First-principles data

We ran transition-state theory on r2SCAN+rVV10 on the reaction O-H* + MoO2Cl2 → O-MoO2Cl* + HCl at a full inhibitor layer of trimethoxy(propyl)silane (bound by Si(nPr)(OMe)3 + H* → SiC5H13O2* + CH4O; 2.3 per nm²) on hydroxylated monoclinic ZrO2(-111), with 4.5 bridging OH per nm² (1.33 nm² cell, gas at 10 Pa) (remark: not checked against measurements; no saddle was found; the products lie above the transition state; with estimated vibrations) and found that its log10 of the reaction probability per impingement at T = 400 °C is -8.6.
We ran transition-state theory with Eckart tunneling on ωB97M-V//ωB97X-D3(BJ) on the gas-phase reaction Mo(CO)5 + Si(NH2)4 → MoH(NHSi(NH2)3)(CO)5 (second reactant: a molecular model of an amino group; surface modeled: silicon nitride) (remark: not checked against measurements; the pair has a much lower bound form, so the molecule may stay on the site instead) and found that its log10 of the per-collision reaction probability at 100 °C in the high-pressure limit is -17.6, its log10 of the per-collision reaction probability at 200 °C in the high-pressure limit is -15.1, its log10 of the per-collision reaction probability at 300 °C in the high-pressure limit is -13.4 and its log10 of the per-collision reaction probability at 400 °C in the high-pressure limit is -12.1.
We ran transition-state theory with Eckart tunneling on ωB97M-V//ωB97X-D3(BJ) on the gas-phase abstraction pathway from RhCl3 + H to RhCl2 + HCl (remark: not checked against measurements; in ωB97M-V at 300 °C it's limited by collisions, so only an upper bound; a ground state's spin is unsure; needs a change of spin, so may be far slower; overstated, as the saddle lies below the reactants) and found that its log10 of the reaction probability per collision (100 °C, doublet path, high-pressure limit) is 0.0, its log10 of the reaction probability per collision (200 °C, doublet path, high-pressure limit) is 0.0, its log10 of the reaction probability per collision (300 °C, doublet path, high-pressure limit) is 0.0 and its log10 of the reaction probability per collision (400 °C, doublet path, high-pressure limit) is 0.0.
When the reaction CF3C2H4SH → C3H4F3S* + H* (by S-H scission) on clean (0001) surface of ruthenium (in-plane cell area 1.01 nm², pressure of the gas 10 Pa) is calculated with transition-state theory on r2SCAN+rVV10 (remark: this method missed its lab check on sticking probabilities; an upper limit; no saddle was found), the log10 of the reaction probability per impingement at T = 250 °C is 0.0.
When the gas-phase reaction between SiHCl3 and SiF2 yielding the insertion product SiHF2SiCl3 is calculated with transition-state theory with Eckart tunneling on ωB97M-V//ωB97X-D3(BJ) (remark: this method missed its lab check on rates; may be far slower at low pressure), the log10 of the per-collision reaction probability at 100 °C in the high-pressure limit is -23.4, the log10 of the per-collision reaction probability at 200 °C in the high-pressure limit is -19.5, the log10 of the per-collision reaction probability at 300 °C in the high-pressure limit is -17.0 and the log10 of the per-collision reaction probability at 400 °C in the high-pressure limit is -15.2.
When the gas-phase silylation Ru(CH3)Cp(CO)2 + Si2H6 → Ru(SiH3)Cp(CO)2 + SiH3CH3 is calculated with transition-state theory with Eckart tunneling on ωB97M-V//ωB97X-D3(BJ) (remark: not checked against measurements; part of the path wasn't followed, so the barrier may be higher), the log10 of the per-collision reaction probability at 100 °C in the high-pressure limit is -27.3, the log10 of the per-collision reaction probability at 200 °C in the high-pressure limit is -22.8, the log10 of the per-collision reaction probability at 300 °C in the high-pressure limit is -19.9 and the log10 of the per-collision reaction probability at 400 °C in the high-pressure limit is -17.8.
When the gas-phase oxidative addition IrCp(CO) + CH4 → IrH(CH3)Cp(CO) is calculated with transition-state theory with Eckart tunneling on ωB97M-V//ωB97X-D3(BJ) (remark: this method missed its lab check on rates; needs a change of spin, so may be far slower; may be far slower at low pressure; a path in another spin may be far faster; strong spin-orbit coupling is left out), the log_10 P_rxn per collision (triplet PES, T = 100 °C, high-pressure limit) is -23.1, the log_10 P_rxn per collision (triplet PES, T = 200 °C, high-pressure limit) is -18.9, the log_10 P_rxn per collision (triplet PES, T = 300 °C, high-pressure limit) is -16.0 and the log_10 P_rxn per collision (triplet PES, T = 400 °C, high-pressure limit) is -14.0.
We ran transition-state theory with Eckart tunneling on ωB97M-V//ωB97X-D3(BJ) on the gas-phase abstraction Zn(C2H5)2 + H → Zn(CH3CH)(C2H5) + H2 and found that its log10 of the per-collision reaction probability at 100 °C in the high-pressure limit is -4.8, its log10 of the per-collision reaction probability at 200 °C in the high-pressure limit is -4.2, its log10 of the per-collision reaction probability at 300 °C in the high-pressure limit is -3.9 and its log10 of the per-collision reaction probability at 400 °C in the high-pressure limit is -3.6.
We ran transition-state theory with Eckart tunneling on ωB97M-V//ωB97X-D3(BJ) on the protolytic elimination of CH3CHCH2 from Rh(CH2CHCH2)3 + HCl to form Rh(CH2CHCH2)2Cl in the gas phase (remark: this method missed its lab check on rates) and found that its log10 of the per-collision reaction probability at 100 °C in the high-pressure limit is -10.3, its log10 of the per-collision reaction probability at 200 °C in the high-pressure limit is -9.1, its log10 of the per-collision reaction probability at 300 °C in the high-pressure limit is -8.3 and its log10 of the per-collision reaction probability at 400 °C in the high-pressure limit is -7.7.
When the gas-phase reaction Hf(CH3O)(MeCp)2(CH3) + Si(OH)(NH2)3 → Hf(OSi(NH2)3)(CH3O)(MeCp)2 + CH4 (second reactant: a molecular model of a silanol on nitride; surface modeled: silicon nitride) is calculated with transition-state theory with Eckart tunneling on ωB97M-V//ωB97X-D3(BJ) (remark: not checked against measurements), the log10 of the per-collision reaction probability at 100 °C in the high-pressure limit is -11.5, the log10 of the per-collision reaction probability at 200 °C in the high-pressure limit is -10.8, the log10 of the per-collision reaction probability at 300 °C in the high-pressure limit is -10.4 and the log10 of the per-collision reaction probability at 400 °C in the high-pressure limit is -10.0.
We ran transition-state theory on rev-vdW-DF2//r2SCAN+rVV10 on the reaction OH* + aniline → NHPh* + H2O on native oxide of molybdenum, modeled as amorphous MoO3 with 4.1 OH per nm² (in-plane cell area 1.46 nm², pressure of the gas 10 Pa) (remark: this method missed its lab check on sticking probabilities; an upper limit; one patch of a glass that a learned potential made; with estimated vibrations) and found that its log10 of the reaction probability per impingement at T = 250 °C is -8.6.
When the metathesis reaction SiBr4 + AlH3 → SiHBr3 + AlH2Br in the gas phase is calculated with transition-state theory with Eckart tunneling on ωB97M-V//ωB97X-D3(BJ) (remark: not checked against measurements; overstated, as the saddle lies below the reactants), the log10 of the per-collision reaction probability at 100 °C in the high-pressure limit is -5.3, the log10 of the per-collision reaction probability at 200 °C in the high-pressure limit is -5.1, the log10 of the per-collision reaction probability at 300 °C in the high-pressure limit is -4.9 and the log10 of the per-collision reaction probability at 400 °C in the high-pressure limit is -4.8.
We ran transition-state theory on rev-vdW-DF2//r2SCAN+rVV10 on the reaction Ru(EtCp)2 → C14H17Ru* + H* (by C-H scission, on the surface's metal atoms; Ru(EtCp)2 = bis(ethylcyclopentadienyl)ruthenium) at a full inhibitor layer of acetic acid (bound by AcOH → C2H3O2* + ½ H2; 5.6 per nm²), less one molecule per cell, on TiN(100) (clean surface) (in-plane cell area 1.78 nm², pressure of the gas 10 Pa) (remark: not checked against measurements; its electronic state is in doubt; no saddle was found; the products lie above the transition state; with estimated vibrations) and found that its log10 of the reaction probability per impingement at T = 250 °C is -11.3.
We ran transition-state theory on optB88-vdW//r2SCAN+rVV10 on the reaction N-H* + Ru(EtCp)(dmpd) → N-Ru(EtCp)* + Hdmpd (Ru(EtCp)(dmpd) = (2,4-dimethylpentadienyl)(ethylcyclopentadienyl)ruthenium) at a full inhibitor layer of acetylacetone (enol) (bound by Hacac + NH2* → C5H7O2* + NH3; 3.4 per nm²), less one molecule per cell, on a-Si3N4 surface bearing 4.3 NH2 groups and 4.3 NH groups per nm² (in-plane cell area 1.16 nm², pressure of the gas 10 Pa) (remark: not checked against measurements; a higher saddle may lie on the way; from a constrained structure, not a true saddle; its edge-sharing tetrahedra may be unusually reactive; one patch of a glass that a learned potential made; the constraint may raise the top; the slab has a lower form; with estimated vibrations) and found that its log10 of the reaction probability per impingement at T = 250 °C is -21.9.
When the gas-phase abstraction Nb((CH3)3CN)(N(CH3)2)3 + H → Nb((CH3)3CN)(CH3NCH2)(N(CH3)2)2 + H2 is calculated with transition-state theory with Eckart tunneling on ωB97M-V//ωB97X-D3(BJ) (remark: not checked against measurements), the log10 of the per-collision reaction probability at 100 °C in the high-pressure limit is -3.7, the log10 of the per-collision reaction probability at 200 °C in the high-pressure limit is -3.3, the log10 of the per-collision reaction probability at 300 °C in the high-pressure limit is -3.1 and the log10 of the per-collision reaction probability at 400 °C in the high-pressure limit is -2.9.
When the gas-phase reaction RuO4 + SiH(OSiH3)3 → RuH(O)3(OSi(OSiH3)3) (second reactant: a molecular model of a hydride; surface modeled: silica) is calculated with transition-state theory with Eckart tunneling on ωB97M-V//ωB97X-D3(BJ) (remark: not checked against measurements), the log10 of the per-collision reaction probability at 100 °C in the high-pressure limit is -24.2, the log10 of the per-collision reaction probability at 200 °C in the high-pressure limit is -20.2, the log10 of the per-collision reaction probability at 300 °C in the high-pressure limit is -17.6 and the log10 of the per-collision reaction probability at 400 °C in the high-pressure limit is -15.8.
When the reaction MoO2Cl2 → MoO2Cl* + Cl* at a full inhibitor layer of isopropanol (bound by iPrOH → C3H7O* + ½ H2; 3.9 per nm²), less one molecule per cell, on clean (110) surface of molybdenum (in-plane cell area 1.54 nm², pressure of the gas 10 Pa) is calculated with transition-state theory on optB88-vdW//r2SCAN+rVV10 (remark: not checked against measurements; an upper limit; with estimated vibrations), the log10 of the reaction probability per impingement at T = 400 °C is 0.0.
We ran transition-state theory with Eckart tunneling on ωB97M-V//ωB97X-D3(BJ) on the gas-phase reaction MoCp2 + HOSiH2OSiH2OH → MoH(OSiH2OSiH2OH)Cp2 (second reactant: a molecular model of a pair of neighbouring silanols; surface modeled: silica) (remark: not checked against measurements; a proton relay through the neighboring OH wasn't searched, and can be far lower; needs a change of spin, so may be far slower) and found that its high-pressure-limit log₁₀(reaction efficiency per collision) on the singlet PES at 100 °C is -10.0, its high-pressure-limit log₁₀(reaction efficiency per collision) on the singlet PES at 200 °C is -9.6, its high-pressure-limit log₁₀(reaction efficiency per collision) on the singlet PES at 300 °C is -9.3 and its high-pressure-limit log₁₀(reaction efficiency per collision) on the singlet PES at 400 °C is -9.1.
We ran transition-state theory on rev-vdW-DF2//r2SCAN+rVV10 on the reaction Mo(C6H6)2 → C12H11Mo* + H* (by C-H scission) at a full inhibitor layer of butanethiol (bound by BuSH → C4H9* + S* + ½ H2; 2.7 per nm²), less one molecule per cell, on clean (110) surface of tungsten (in-plane cell area 1.48 nm², pressure of the gas 10 Pa) (remark: not checked against measurements; a higher saddle may lie on the way; a spectator ligand has slipped on or left its metal; a structure isn't fully relaxed; an unconfirmed saddle; the inhibitors move aside, over an unknown barrier; with estimated vibrations) and found that its log10 of the reaction probability per impingement at T = 250 °C is 0.0.
We ran transition-state theory on optB88-vdW//r2SCAN+rVV10 on the reaction MoO2Cl2 → MoO2Cl* + Cl* at a full inhibitor layer of (dimethylamino)trimethylsilane (bound by SiMe3(NMe2) → SiC5H14N* + ½ H2; 2.0 per nm²), less one molecule per cell, on clean (0001) surface of cobalt (in-plane cell area 1.47 nm², pressure of the gas 10 Pa) (remark: not checked against measurements; an upper limit; with estimated vibrations) and found that its log10 of the reaction probability per impingement at T = 400 °C is 0.0.
We ran transition-state theory with Eckart tunneling on ωB97M-V//ωB97X-D3(BJ) on the gas-phase silylation Ru(EtCp)(dmpd) + SiH4 → Ru(EtCp)(SiH3) + Hdmpd (Hdmpd: 2,4-dimethyl-1,3-pentadiene, dmpd: 2,4-dimethylpentadienyl) (remark: not checked against measurements; in ωB97M-V at 300 °C it's limited by the products' separation, so only an upper bound) and found that its log10 of the per-collision reaction probability at 100 °C in the high-pressure limit is -25.8, its log10 of the per-collision reaction probability at 200 °C in the high-pressure limit is -19.4, its log10 of the per-collision reaction probability at 300 °C in the high-pressure limit is -15.3 and its log10 of the per-collision reaction probability at 400 °C in the high-pressure limit is -12.4.
When the gas-phase abstraction pathway from Al(CH3)2Cl + H to Al(CH2)(CH3)Cl + H2 is calculated with transition-state theory with Eckart tunneling on ωB97M-V//ωB97X-D3(BJ), the log10 of the per-collision reaction probability at 100 °C in the high-pressure limit is -6.3, the log10 of the per-collision reaction probability at 200 °C in the high-pressure limit is -5.5, the log10 of the per-collision reaction probability at 300 °C in the high-pressure limit is -4.9 and the log10 of the per-collision reaction probability at 400 °C in the high-pressure limit is -4.4.
We ran transition-state theory with Eckart tunneling on ωB97M-V//ωB97X-D3(BJ) on the gas-phase conversion of TaBr5 to Ta(SiH3)Br4 via silylation by SiH4 with release of HBr (remark: not checked against measurements) and found that its log10 of the per-collision reaction probability at 100 °C in the high-pressure limit is -22.0, its log10 of the per-collision reaction probability at 200 °C in the high-pressure limit is -18.0, its log10 of the per-collision reaction probability at 300 °C in the high-pressure limit is -15.4 and its log10 of the per-collision reaction probability at 400 °C in the high-pressure limit is -13.5.
We ran transition-state theory with Eckart tunneling on ωB97M-V//ωB97X-D3(BJ) on the gas-phase conversion of InF3 to In(SiH3)F2 via silylation by Si2H6 with release of SiH3F (remark: not checked against measurements) and found that its log10 of the per-collision reaction probability at 100 °C in the high-pressure limit is -7.1, its log10 of the per-collision reaction probability at 200 °C in the high-pressure limit is -6.7, its log10 of the per-collision reaction probability at 300 °C in the high-pressure limit is -6.4 and its log10 of the per-collision reaction probability at 400 °C in the high-pressure limit is -6.2.
We ran transition-state theory with Eckart tunneling on ωB97M-V//ωB97X-D3(BJ) on the gas-phase reaction WF6 + HOSiH2OSiH2OH → W(OSiH2OSiH2OH)F5 + HF (second reactant: a molecular model of a pair of neighbouring silanols; surface modeled: silica) (remark: not checked against measurements; a proton relay through the neighboring OH wasn't searched, and can be far lower) and found that its log10 of the per-collision reaction probability at 100 °C in the high-pressure limit is -13.1, its log10 of the per-collision reaction probability at 200 °C in the high-pressure limit is -11.7, its log10 of the per-collision reaction probability at 300 °C in the high-pressure limit is -10.7 and its log10 of the per-collision reaction probability at 400 °C in the high-pressure limit is -10.0.
We ran transition-state theory with Eckart tunneling on ωB97M-V//ωB97X-D3(BJ) on the metathesis reaction Ga(CH3)3 + SiH2I2 → Ga(CH3)2I + SiH2ICH3 in the gas phase (remark: not checked against measurements) and found that its log10 of the per-collision reaction probability at 100 °C in the high-pressure limit is -18.5, its log10 of the per-collision reaction probability at 200 °C in the high-pressure limit is -15.8, its log10 of the per-collision reaction probability at 300 °C in the high-pressure limit is -14.0 and its log10 of the per-collision reaction probability at 400 °C in the high-pressure limit is -12.7.
We ran transition-state theory on r2SCAN+rVV10 on the reaction [C4H9S]* + Ti(NMe2)4 → NMe2* + [C4H9S]Ti(NMe2)3 (Ti(NMe2)4 = tetrakis(dimethylamido)titanium) at a full inhibitor layer of butanethiol (bound by BuSH + OH* → C4H9S* + H2O; 2.7 per nm²) on a-TiO2 slab with 4.1 surface OH per nm² (in-plane cell area 1.46 nm², pressure of the gas 10 Pa) (remark: not checked against measurements; no saddle was found; one patch of a glass that a learned potential made; the products lie above the transition state; with estimated vibrations) and found that its log10 of the reaction probability per impingement at T = 250 °C is -2.6.
When the reaction MoOF4 → MoOF3* + F* on bare C54-TiSi2(001) (1.57 nm² cell, gas at 10 Pa) is calculated with transition-state theory on r2SCAN+rVV10 (remark: this method missed its lab check on sticking probabilities; a lower, reacted state exists; an upper limit; no saddle was found; the slab has a lower form), the log10 of the reaction probability per impingement at T = 250 °C is 0.0.
When the gas-phase reaction CoCp2 + Si(NH2)4 → Co(NHSi(NH2)3)Cp + CpH (second reactant: a molecular model of an amino group; surface modeled: silicon nitride) is calculated with transition-state theory with Eckart tunneling on ωB97M-V//ωB97X-D3(BJ) (remark: not checked against measurements; another of the model's groups binds in the highest saddle, which may lie too low; needs a change of spin, so may be far slower), the log10 of the reaction probability per collision (100 °C, quartet path, high-pressure limit) is -16.8, the log10 of the reaction probability per collision (200 °C, quartet path, high-pressure limit) is -14.3, the log10 of the reaction probability per collision (300 °C, quartet path, high-pressure limit) is -12.7 and the log10 of the reaction probability per collision (400 °C, quartet path, high-pressure limit) is -11.5.
We ran transition-state theory on optB88-vdW//r2SCAN+rVV10 on the reaction Ru(chd)(CO)3 → C9H7O3Ru* + H* (by C-H scission; Ru(chd)(CO)3 = tricarbonyl(1,3-cyclohexadiene)ruthenium) on clean (111) surface of platinum (in-plane cell area 1.07 nm², pressure of the gas 10 Pa) (remark: r2SCAN+rVV10 missed its lab check on sticking probabilities; its electronic state is in doubt; with estimated vibrations) and found that its log10 of the reaction probability per impingement at T = 250 °C is 0.0.
When the reaction Si-H* + Mo(NMe2)4 → Si-Mo(NMe2)3* + HNMe2 (Mo(NMe2)4 = tetrakis(dimethylamido)molybdenum) on H/Si(100)-(2×1) at one H per dimer atom (in-plane cell area 1.18 nm², pressure of the gas 10 Pa) is calculated with transition-state theory on rev-vdW-DF2//r2SCAN+rVV10 (remark: this method missed its lab check on sticking probabilities; a higher saddle may lie on the way), the log10 of the reaction probability per impingement at T = 250 °C is -5.9.
We ran transition-state theory on HSE06-D3(BJ)//r2SCAN+rVV10 on the reaction O-H* + MoCl5 → O-MoCl4* + HCl at a full inhibitor layer of tris(dimethylamino)(methyl)silane (bound by SiMe(NMe2)3 + H* → SiC5H15N2* + C2H7N; 1.4 per nm²) on a-SiO2 slab with 4.1 surface OH per nm² (in-plane cell area 1.45 nm², pressure of the gas 10 Pa) (remark: not checked against measurements; from a constrained structure, not a true saddle; one patch of a glass that a learned potential made; the slab has a lower form; with estimated vibrations) and found that its log10 of the reaction probability per impingement at T = 400 °C is -4.0.